## MgRbAsBrCl₅ (space group P1)
BEEF-vdW results
energy of mixing ΔE_mix (reference states: RbMgAsCl₆ and RbMgAsBr₆, both in space group P312): -1.059 meV/atom

## MgRbAsBr₅Cl (space group P1)
r2SCAN+SOC results
energy of mixing ΔE_mix (reference states: RbMgAsCl₆ and RbMgAsBr₆, both in space group P312): -0.682 meV/atom